Formula & Symmetry & System & Method & Remark & Result \\
\hline
gallium mononitride & - & defect pair of indium on the gallium site and a gallium vacancy defect & hybrid DFT (HSE06) & In_Ga–v_Ga(+1) can rearrange into a lower defect; In_Ga–v_Ga can rearrange into a lower defect & binding energy (positive if they attract) (In_Ga(0) + v_Ga(+1) → In_Ga–v_Ga(+1)) -0.03 eV \\
(001) Bi3O2Se3 surface & I4/mmm & outermost layer Se, subsurface Bi, from the bulk band edges & hybrid DFT (HSE06) & - & ionization energy 5.32 eV \\
Ba2HoRuO6 & Fm-3m & neutral Ba vacancy, Ba-rich & DFT (r2SCAN) & - & formation energy 8.23 eV \\
Eu2In & Pnma & (101) surface, ending in In over Eu and 2 Eu & DFT (r2SCAN) & - & moment within spheres of topmost atoms (Eu) 7.06 μB \\
(101) BeHgTe2 surface & I-42d & outermost layer a half layer of Te, subsurface Hg & r²SCAN+rVV10 & - & filled surface states above valence top 0.32 eV; tensile surface stress averaged over directions 0.0 N/m \\
Ba2MgGa2P4 & C2/m & Al on Mg's site, in the growth that favours it most & r²SCAN with HSE06 band edges & - & formation energy with Fermi level at valence band top (charge +1) -0.01 eV; formation energy with Fermi level at valence band top (charge 0) 0.90 eV \\
Sr3TeS2 & Immm & nitrogen on the sulfur site & r²SCAN+rVV10 with HSE06 band edges & - & zero phonon line (electron capture at charge 0) 1.62 eV; relaxation energy (electron capture at charge 0) 0.77 eV; mean phonon energy (electron capture at charge 0) 16 meV; lower bound on the Huang Rhys factor (electron capture at charge 0) 47.4; classical barrier to nonradiative capture (electron capture at charge 0) 0.24 eV; emission peak if radiative (electron capture at charge 0) 0.86 eV \\
low quartz (silicon(IV) oxide) & - & defect pair of a silicon vacancy defect and the lithium interstitial & PBE0 & v_Si(-3) may not be converged & binding energy (positive if they attract) (v_Si(-3) + Li_i(+1) → v_Si–Li_i(-2)) 5.17 eV \\